First-principles data

transition-state theory on ωB97M-V//r²SCAN+rVV10 predicts that the reaction O-H* + Hf(NMe2)4 → O-Hf(NMe2)3* + HNMe2 (Hf(NMe2)4 = tetrakis(dimethylamido)hafnium) at a full inhibitor layer of trimethoxy(phenyl)silane (bound by SiPh(OMe)3 + H* → SiC8H11O2* + CH4O; 2.1 per nm²), less one molecule per cell, on amorphous SiO2 with 4.1 OH/nm² (1.45 nm² slab cell, gas phase at 10 Pa) (remark: not checked against measurements; a higher saddle may lie on the way; an unconfirmed saddle; one patch of a glass that a learned potential made; the reference layer relaxed to a lower form; the slab has a lower form; with estimated vibrations) has an Ea(from adsorbed state, 250 °C) in the Arrhenius rate law of 0.12 eV, a decadic logarithm of the rate coefficient in s⁻¹ for reaction out of the adsorbed state at 250 °C of 9.6, a lg(k_rev/s⁻¹), T = 250 °C of -2.2 and a log10 of the reaction probability per surface collision at 250 °C of -0.2.
transition-state theory on HSE06-D3(BJ)//r²SCAN+rVV10 predicts that the reaction [CH3O3S]* + MoCl5 → Cl* + [CH3O3S]MoCl4 at a full inhibitor layer of methanesulfonic acid (bound by MeSO3H + OH* → CH3SO3* + H2O; 3.6 per nm²) on amorphous Al2O3 with 7.2 OH/nm² (1.11 nm² slab cell, gas phase at 10 Pa) (remark: not checked against measurements; from a constrained structure, not a true saddle; one patch of a glass that a learned potential made; the slab has a lower form; the true top may be higher; with estimated vibrations) has an Ea(from adsorbed state, 400 °C) in the Arrhenius rate law of 1.41 eV, a decadic logarithm of the rate coefficient in s⁻¹ for reaction out of the adsorbed state at 400 °C of 2.7 and a log10 of the reaction probability per surface collision at 400 °C of -8.3.
transition-state theory on rev-vdW-DF2//r²SCAN+rVV10 predicts that the reaction [C4H10O3P]H* + Hf(OtBu)4 → [C4H10O3P]Hf(OtBu)3* + tBuOH (Hf(OtBu)4 = tetrakis(tert-butoxo)hafnium) at a full inhibitor layer of butylphosphonic acid (bound by BuPO3H2 → PC4H10O3* + ½ H2; 5.7 per nm²) on pristine Ru(0001) (1.57 nm² slab cell, gas phase at 10 Pa) (remark: not checked against measurements; from a constrained structure, not a true saddle; its electronic state is in doubt; the reference layer relaxed to a lower form; with estimated vibrations) has an Ea(from adsorbed state, 250 °C) in the Arrhenius rate law of 5.27 eV, a decadic logarithm of the rate coefficient in s⁻¹ for reaction out of the adsorbed state at 250 °C of -39.0 and a log10 of the reaction probability per surface collision at 250 °C of -53.5.
transition-state theory on optB88-vdW//r²SCAN+rVV10 predicts that the reaction Ru(tmm)(CO)3 → Ru(tmm)(CO)2* + CO (Ru(tmm)(CO)3 = tricarbonyl(trimethylenemethane)ruthenium) at a full inhibitor layer of CF3COOH (bound by CF3COOH + NH2* → C2O2F3* + NH3; 3.4 per nm²), less one molecule per cell, on amorphous Si3N4 with 4.3 NH2 and 4.3 NH per nm² (1.16 nm² cell, gas at 10 Pa) (remark: not checked against measurements; an unconfirmed saddle; its edge-sharing tetrahedra may be unusually reactive; one patch of a glass that a learned potential made; the slab has a lower form; with estimated vibrations) has an Ea(from adsorbed state, 250 °C) in the Arrhenius rate law of 1.78 eV, a decadic logarithm of the rate coefficient in s⁻¹ for reaction out of the adsorbed state at 250 °C of -3.7, a lg(k_rev/s⁻¹), T = 250 °C of 7.6 and a log10 of the reaction probability per surface collision at 250 °C of -13.5.
transition-state theory on optB88-vdW//r²SCAN+rVV10 predicts that the reaction Hf(OtBu)4 → C16H35HfO4* + H* (by C-H scission; Hf(OtBu)4 = tetrakis(tert-butoxo)hafnium) at a full inhibitor layer of butanethiol (bound by BuSH → C4H9* + S* + ½ H2; 2.7 per nm²), less one molecule per cell, on pristine W(110) (1.48 nm² slab cell, gas phase at 10 Pa) (remark: not checked against measurements; with estimated vibrations) has an Ea(from adsorbed state, 250 °C) in the Arrhenius rate law of 0.63 eV, a decadic logarithm of the rate coefficient in s⁻¹ for reaction out of the adsorbed state at 250 °C of 3.7, a lg(k_rev/s⁻¹), T = 250 °C of 5.2 and a log10 of the reaction probability per surface collision at 250 °C of -3.4.